An S atom (in CH3O3S, which has no bond to the surface; bonded to 3 O and C; accepting an H bond from N) of reacted MeSO3H (split into CH3O3S (with no bond to the surface) and H (on N)) on (0001) face of beta-Si3N4 bearing 6.0 NH2 and 6.0 NH species per square nanometre (adsorbed at a surface density of 0.67 × 10¹⁴ per cm²) was studied in r2SCAN+rVV10 (remark: other products may be lower), where its shortest S–O bond length equals 1.46 Å, its longest S-O bond distance equals 1.48 Å, its S–C bond length equals 1.77 Å, its H-to-acceptor distance in the hydrogen bond received from nitrogen equals 2.55 Å and its z − z(top heavy atom of the adsorbate-free surface) equals 2.0 Å.

An S atom (in CH3O3S; bonded to 3 O and C) of reacted MeSO3H (split into CH3O3S (on Si) and H (on O)) on dried amorphous SiO2, with strained, exposed Si and 1.4 free OH per nm² (coverage 0.69 per nm²) was studied in r2SCAN+rVV10 (remark: one small patch, and a learned potential made the glass; the surface is metastable, as it has a lower form; other products may be lower), where its shortest S–O bond length equals 1.43 Å, its longest S-O bond distance equals 1.59 Å, its S–C bond length equals 1.76 Å and its z − z(top heavy atom of the adsorbate-free surface) equals 0.9 Å.